Calculated properties

Q: What does r²SCAN+D3(BJ) give for a substitutional As impurity at the O site in cassiterite (SnO₂) (x_As = 3.12%)?
A: The net spin moment of the cell is 1 μB and the largest spin moment on one atom is 0.471 μB.

Task: estimate the GGA-PBEsol result for a neutral N vacancy (site 5 of 7) in rhombohedral Ga3 In4 N7 in R3m (42-atom supercell) (remark: doubtful).
Answer: net spin moment of the cell 0.229 μB and largest spin moment on one atom 0.023 μB